Calculations on CdZn$_3$S$_3$Se (space group P3m1, trigonal) with WC yield an average volume per atom of 21.6 Å³ per atom.
Calculations on double perovskite Ba$_2$LuRuO$_6$ (input structure in space group R$\bar{3}$) with SOGGA (remark: not the ground state) yield a ΔE$_f$ of -2.53 eV per atom.